Simulation summary

HSE06 with spin–orbit coupling predicts that In0.1875Ga0.8125N/GaN on Al0.1875Ga0.8125N(0001) (remark: this method failed a lab check: barrier for holes) has a valence band discontinuity ΔE$_v$ (positive if higher in the first layer) of 0.303 eV.
HSE06 with spin–orbit coupling gives the InGaAs (In fraction 0.875)/Al$_{0.5}$Ga$_{0.5}$As$_{0.5}$Sb$_{0.5}$ heterojunction, strained to In$_{0.75}$Ga$_{0.25}$As (001) a valence band discontinuity ΔE$_v$ (positive if higher in the first layer) of -0.127 eV and a calculated bandgap of the first layer of 0.354 eV.
HSE06 with spin–orbit coupling gives the ZnSTe (Te fraction 0.5)/AlP heterojunction, strained to GaAs$_{0.71}$P$_{0.29}$ (110) a valence band discontinuity ΔE$_v$ (positive if higher in the first layer) of 0.439 eV, a calculated bandgap of the first layer of 2.21 eV and a calculated bandgap of the second layer of 2.11 eV.
a dielectric-dependent hybrid with spin–orbit coupling predicts that the PbTiO$_3$/KTa$_{0.5}$Sb$_{0.5}$O$_3$ heterojunction, strained to Ba$_{0.5}$Pb$_{0.5}$TiO$_3$ (001) has a valence band discontinuity ΔE$_v$ (positive if higher in the first layer) of 1.57 eV, a calculated bandgap of the first layer of 2.42 eV and a calculated bandgap of the second layer of 5.14 eV.